Simulation summary

zinc-blende GaAs, point defect Na_i
functional: DD-RSH-CAM
r_min(Na–Ga), charge state q = +1: 2.63 Å

zinc-blende GaSb, point defect Na_Ga
functional: r2SCAN+rVV10
r_min(Na–Ga), charge state q = -2: 2.87 Å
sodium displacement from the lattice site in the -2 charge state: 2.35 Å